Crystal & System & Theory & Remark & Result \\
\hline
gas-phase reaction AsH2Ph → AsH2 + Ph & - & ωB97M-V//PBE0-D3(BJ) & not checked against measurements & bond dissociation enthalpy at 298 K 304.3 kJ/mol; Gibbs energy of reaction at 298 K and 1 bar 256 kJ/mol; Gibbs energy of reaction at 500 K and 1 bar 223 kJ/mol; Gibbs energy of reaction at 700 K and 1 bar 189 kJ/mol \\
gas-phase reaction InH2(NEt2) → InH2 + NEt2 & - & r²SCAN-D4//PBE0-D3(BJ) & not checked against measurements & bond dissociation enthalpy at 298 K 237.9 kJ/mol \\
gas-phase reaction RhCp(C2H4)(CO) → RhCp(C2H4) + CO & - & ωB97M(2)//PBE0-D3(BJ) & not checked against measurements & bond dissociation enthalpy at 298 K 215.1 kJ/mol \\
the gas-phase reaction CoI2 → CoI + I & - & ωB97M-V//PBE0-D3(BJ) & unsure, as CCSD(T) disagrees; spin-orbit coupling is treated only roughly & bond dissociation enthalpy at 298 K 261.8 kJ/mol; Gibbs energy of reaction at 298 K and 1 bar 226 kJ/mol; Gibbs energy of reaction at 500 K and 1 bar 199 kJ/mol; Gibbs energy of reaction at 700 K and 1 bar 173 kJ/mol \\
gas-phase reaction LaCl2(NCO) → LaCl2 + NCO & - & r²SCAN-D4//PBE0-D3(BJ) & not checked against measurements & bond dissociation enthalpy at 298 K 497.3 kJ/mol \\
gas-phase reaction FeI → Fe + I & - & ωB97M(2)//PBE0-D3(BJ) & a ground state's spin is unsure & bond dissociation enthalpy at 298 K 227.8 kJ/mol \\
gas-phase reaction BCl → B + Cl & - & CCSD(T)//PBE0-D3(BJ) & not checked against measurements & bond dissociation enthalpy at 298 K 500.6 kJ/mol \\
the gas-phase reaction Hf(MeCp)Et3 → Hf(MeCp)Et2 + Et & - & r²SCAN-D4//PBE0-D3(BJ) & not checked against measurements & bond dissociation enthalpy at 298 K 276.5 kJ/mol \\
gas-phase reaction Y(SMe)3 → Y(SMe)2 + SMe & - & r²SCAN-D4//PBE0-D3(BJ) & not checked against measurements & bond dissociation enthalpy at 298 K 366.7 kJ/mol \\
gas-phase reaction SnH2(CO) → SnH2 + CO & - & PBE0-D3(BJ) & not checked against measurements & bond dissociation enthalpy at 298 K 56.9 kJ/mol; reaction entropy at 298 K and 1 bar 122 J/(mol K) \\
gas-phase reaction ScCl3(CO) → ScCl3 + CO & - & PBE0-D3(BJ) & not checked against measurements & bond dissociation enthalpy at 298 K 66.4 kJ/mol; reaction entropy at 298 K and 1 bar 132 J/(mol K) \\
gas-phase reaction PMe2(NCO) → PMe2 + NCO & - & ωB97M-V//PBE0-D3(BJ) & not checked against measurements & bond dissociation enthalpy at 298 K 381.0 kJ/mol; Gibbs energy of reaction at 298 K and 1 bar 332 kJ/mol; Gibbs energy of reaction at 500 K and 1 bar 297 kJ/mol; Gibbs energy of reaction at 700 K and 1 bar 263 kJ/mol \\
gas-phase reaction RhCl2 → RhCl + Cl & - & r²SCAN-D4//PBE0-D3(BJ) & not checked against measurements; spin-orbit coupling is treated only roughly & bond dissociation enthalpy at 298 K 339.3 kJ/mol \\
gas-phase reaction IrCl(cod) → Ir(cod) + Cl & cod: 1,5-cyclooctadiene & CCSD(T)//PBE0-D3(BJ) & not checked against measurements & bond dissociation enthalpy at 298 K 448.9 kJ/mol \\
the gas-phase reaction SiCl3(OtBu) → SiCl2(OtBu) + Cl & - & r²SCAN-D4//PBE0-D3(BJ) & - & bond dissociation enthalpy at 298 K 454.2 kJ/mol \\
gas-phase reaction Ru(acac)2 → Ru(acac) + acac & acac: acetylacetonato & ωB97M(2)//PBE0-D3(BJ) & not checked against measurements; a ground state's spin is unsure & bond dissociation enthalpy at 298 K 445.8 kJ/mol \\
gas-phase reaction Sr(OtBu)2 → Sr(OtBu) + OtBu & - & ωB97M-V//PBE0-D3(BJ) & not checked against measurements & bond dissociation enthalpy at 298 K 390.8 kJ/mol; Gibbs energy of reaction at 298 K and 1 bar 347 kJ/mol; Gibbs energy of reaction at 500 K and 1 bar 314 kJ/mol; Gibbs energy of reaction at 700 K and 1 bar 280 kJ/mol \\
gas-phase reaction La(SMe)3 → La(SMe)2 + SMe & - & PBE0-D3(BJ) & not checked against measurements & bond dissociation enthalpy at 298 K 372.0 kJ/mol; reaction entropy at 298 K and 1 bar 181 J/(mol K) \\
gas-phase reaction Zn(iPr)2 → Zn(iPr) + iPr & - & CCSD(T)//PBE0-D3(BJ) & the same calculation in ωB97M-V missed its lab check & bond dissociation enthalpy at 298 K 268.3 kJ/mol \\
gas-phase reaction Hf(MeCp)Br3 → Hf(MeCp)Br2 + Br & - & PBE0-D3(BJ) & not checked against measurements & bond dissociation enthalpy at 298 K 415.9 kJ/mol; reaction entropy at 298 K and 1 bar 146 J/(mol K) \\
gas-phase reaction Bi(OtBu)3 → Bi(OtBu)2 + OtBu & - & PBE0-D3(BJ) & not checked against measurements & bond dissociation enthalpy at 298 K 260.9 kJ/mol; reaction entropy at 298 K and 1 bar 202 J/(mol K) \\
gas-phase reaction SeH(OiPr) → SeH + OiPr & - & CCSD(T)//PBE0-D3(BJ) & not checked against measurements & bond dissociation enthalpy at 298 K 222.7 kJ/mol \\
the gas-phase reaction Ag(hfac)(PEt3) → Ag(hfac) + PEt3 & hfac: hexafluoroacetylacetonato & r²SCAN-D4//PBE0-D3(BJ) & not checked against measurements & bond dissociation enthalpy at 298 K 201.9 kJ/mol \\
the gas-phase reaction SiMe3(OMe) → SiMe2(OMe) + Me & - & ωB97M-V//PBE0-D3(BJ) & - & bond dissociation enthalpy at 298 K 399.0 kJ/mol; Gibbs energy of reaction at 298 K and 1 bar 348 kJ/mol; Gibbs energy of reaction at 500 K and 1 bar 313 kJ/mol; Gibbs energy of reaction at 700 K and 1 bar 279 kJ/mol \\